DFT results

## undercoordinated In with one dangling bond, two bonds to P and one to O near the interface of Al₂O₃-capped, In-terminated InP(001), 0.5 Å into the InP from interface 1, the upper cation-terminated (001) face of InP against Al2O3, total charge 0, reaction: In• + HCl → In-Cl + H
r2SCAN + harmonic transition-state theory results
remark: one path at one site in one model; the released atom ends up bonded, not free; a higher saddle may be missing; only H's modes are counted; no tunnelling; not checked against measurements
H/D KIE for the forward step at 125 °C: 1.6
H/D KIE for the forward step at 400 °C: 1.5

## Ge dangling bond backed by two Si and one Ge near the interface of SiO₂ on relaxed Si₀.₅Ge₀.₅(001), 1.4 Å into the Si0.5Ge0.5 from interface 1, total charge 0, reaction: Ge-F + H2O → Ge-OH + HF
r2SCAN + harmonic transition-state theory results
remark: one path at one site in one model; only H's modes are counted, with one too many at the saddle; no tunnelling; not checked against measurements
H/D KIE for the forward step at 125 °C: 1.0
H/D KIE for the forward step at 400 °C: 1.0
reverse-rate isotope ratio, H over D, at T = 125 °C: 0.7
reverse-rate isotope ratio, H over D, at T = 400 °C: 0.8

## Si dangling-bond defect (nearest neighbors: two O, one Si) near the Si₀.₇₅Ge₀.₂₅(110)/SiO₂ interface with the Si₀.₇₅Ge₀.₂₅ epitaxially strained to Si, 1.4 Å into the amorphous SiO2 from interface 1, total charge 0, reaction: Si-H + HCl → Si-Cl + H2
r2SCAN + harmonic transition-state theory results
remark: one path at one site in one model; only H's modes are counted; no tunnelling; not checked against measurements
H/D KIE for the forward step at 125 °C: 2.0
H/D KIE for the forward step at 400 °C: 1.7

## a Ga dangling bond (backed by three N) near the interface of SiO2 on GaN(1-100), 0.7 Å into the GaN from interface 1, total charge +1, reaction: Ga-H + H on an anion → bare Ga + H2
r2SCAN + harmonic transition-state theory results
remark: one path at one site in one model; the H2 is bound to the site; only H's modes are counted, with one too many at the saddle; no tunnelling; not checked against measurements
H/D KIE for the forward step at 125 °C: 1.5
H/D KIE for the forward step at 400 °C: 1.2